Computed values

Task: estimate the B3LYP-D4/C-PCM with no outer waters result for [VCl(H2O)5]2+ in water (octahedral, S = 1).
Answer: bond length from V to Cl 2.290 Å, shortest bond length from V to water 1.999 Å and longest bond length from V to water 2.106 Å

Q: What does B3LYP-D4/C-PCM with no outer waters give for [VCl2(OH)(H2O)3] in water (octahedral, S = 1)?
A: The bond length from V to Cl is 2.378 Å, the bond length from V to hydroxide is 1.837 Å, the shortest bond length from V to water is 2.123 Å and the longest bond length from V to water is 2.220 Å.